Crystal & Symmetry & System & Functional & Remark & Result \\
\hline
rhombohedral Cr6PSb5 & R32, No. 155 & - & SevenNet-l3i5 (machine-learned potential) & - & energy of formation -0.02 eV per atom \\
monoclinic Si5GeN8 & Pm, No. 6 & (001) biaxial strain, ε = +3% & PBEsol & - & mean electron mass 0.46 electron masses \\
cubic MgScAgTl & F-43m, No. 216 & - & PET-OMat-S (machine-learned potential) & - & shear modulus (Hill average) 26.47 GPa; Young's modulus (Hill average) 69.35 GPa; elastic constant C11 79.06 GPa; elastic constant C12 51.76 GPa; elastic constant C44 41.15 GPa; Poisson's ratio (Hill average) 0.310 \\
α-SnO & - & - & SevenNet-0 (machine-learned potential) & doubtful: it includes the strain energy of another functional's geometry & energy relative to the Pmn21 structure -74.77 meV/atom \\
WMoO6 & - & atomically thin sheet, ε = +2.4% along the shortest lattice translation, zero transverse strain & r2SCAN & doubtful & ionization potential 8.46 eV \\
tetragonal Pb3ZrTi2O9 & P4/mmm, No. 123 & - & PBEsol & - & calculated smallest direct gap 1.610 eV \\
FeCo2Pd & P4mm & - & PBE & - & lattice constant a 2.636 Å; lattice constant c 7.119 Å; density 9.407 g/cm³; mean distance to the nearest neighbour 2.502 Å; shortest distance from Fe to its first shell of neighbours 2.526 Å; longest distance from Fe to its first shell of neighbours 2.689 Å \\
SnCSi & C2/m & - & LAK & - & density of states within about 0.2 eV of the Fermi level 0.052 states/eV per atom \\